Q: What does r2SCAN+rVV10//rev-vdW-DF2 give for the reaction MoH2Cp2* → MoH2(Cp)* + (Cp)* on Mo(321) precovered with 6.6 CO per nm² (in-plane cell area 1.67 nm²) (remark: the same calculation in rev-vdW-DF2 missed its lab check on clean surfaces' barriers; the barrier may be too high, as the path starts above the reactants' lowest state)?
A: The apparent activation barrier, referenced to the gas-phase reactant is -3.24 eV and the E$_{TS}$(covered) − E$_{TS}$(clean), both relative to the gas phase is 1.82 eV.